According to HSE06 ΔSCF on r2SCAN+rVV10 geometries, an N atom (in Cl2H2MoNO; bonded to 2 H and Mo; donating an H bond to O) of the adsorbed product of the step O-MoOCl3* + NH3 → O-MoOCl2(NH2)* + HCl (earlier: MoOCl4 binds at O-H and loses Cl as HCl) on (101) face of alpha-cristobalite SiO2 carrying 4.9 hydroxyls per square nanometre as single silanols (adsorbed at an areal density of 0.61/nm²) (remark: not checked against measurements; the product may have lower forms; less sure, as electrons probably drifted into a level that the hole pulls down) has a ΔE_B(N 1s) relative to N bound to 3 H in NH3(g) of -1.07 eV.